Calculated properties

crystal, functional, remark, result
single Cu adatom on the Cu_0.75W_0.25 surface alloy on Cu(111) (alloyed in the top layer only), RPBE, not checked against measurements; the added element's arrangement is assumed, activation energy for adatom hopping along the easiest direction 0.154 eV; surface exchange barrier 0.576 eV
isolated Cu atom on Co(0001) precovered with 1/4 monolayer of C, RPBE, not checked against measurements; the added element's arrangement is assumed, activation energy for adatom hopping along the easiest direction 0.171 eV
lone ruthenium adatom on a pseudomorphic Nb monolayer film on Mo(110), r2SCAN+rVV10, not checked against measurements; the added element's arrangement is assumed, activation energy for adatom hopping along the easiest direction 0.582 eV
single iridium atom on the (0001) face of ruthenium, DFT-PBEsol, the same calculation in r2SCAN+rVV10 missed its lab check on barriers, activation energy for adatom hopping along the easiest direction 0.554 eV
single molybdenum atom on the (100) face of tungsten, r2SCAN+rVV10, this method missed its lab check on barriers; the slab's magnetism may be an artefact, activation energy for adatom hopping along the easiest direction 1.840 eV; adatom migration barrier for hopping in the second most favourable direction 2.343 eV; surface exchange barrier 2.359 eV
single Cu adatom on the Ta(110) surface alloy with 25 at.% Sn in the outermost layer, r2SCAN+rVV10, not checked against measurements; the added element's arrangement is assumed, activation energy for adatom hopping along the easiest direction 0.761 eV; surface exchange barrier 1.137 eV
single Au atom adsorbed on Si(111) with a monolayer of H (one atop each top-layer Si atom), DFT-PBEsol, the same calculation in r2SCAN+rVV10 missed its lab check on barriers; it has partly or wholly broken a bond of the surface, activation energy for adatom hopping along the easiest direction 0.336 eV
single hydrogen atom on the (111) face of iridium, r2SCAN+rVV10, this method missed its lab check on barriers; a lower route may have been missed, activation energy for adatom hopping along the easiest direction 0.175 eV
single Ru adatom on graphene under 3% of biaxial tension, DFT-PBEsol, the same calculation in r2SCAN+rVV10 missed its lab check on barriers, activation energy for adatom hopping along the easiest direction 0.933 eV
single ruthenium atom on the (0001) face of magnesium, DFT-PBEsol, "the same calculation in r2SCAN+rVV10 missed its lab check on barriers; the adatom is metastable, as it's lower once it enters or rearranges the surface; functionals disagree on its spin", activation energy for adatom hopping along the easiest direction 0.094 eV; surface exchange barrier 0.045 eV
"Cu/InP(110) (single adatom, bare surface)", DFT-PBEsol, the same calculation in r2SCAN+rVV10 missed its lab check on barriers, activation energy for adatom hopping along the easiest direction 0.358 eV; adatom migration barrier for hopping in the second most favourable direction 0.955 eV
"H/W2N(001) (single adatom, clean surface, tetragonal β-Mo2N structure type)", rev-vdW-DF2, "the same calculation in r2SCAN+rVV10 missed its lab check on barriers; the surface is metastable, as it has a lower form", activation energy for adatom hopping along the easiest direction 0.332 eV